First-principles data

[DD-PBE0] rhombohedral barium metatitanate (R3m), under uniaxial strain of +1.5% in the [11-20] direction: theoretical lowest direct bandgap = 4.117 eV [observed: unstrained BaTiO3 (P4mm): smallest direct gap 3.05 eV (298 K, optical absorption)]
[PBEsol] orthorhombic Mn5FeAl3 (Fmm2): density = 6.810 g/cm^3, mean nearest-neighbour (NN) spacing = 2.379 Å, unit cell dimension a = 3.874 Å, unit-cell edge length b = 11.62 Å, lattice constant c = 8.915 Å, average distance d_avg from Mn to the 8 nearest atoms = 2.420 Å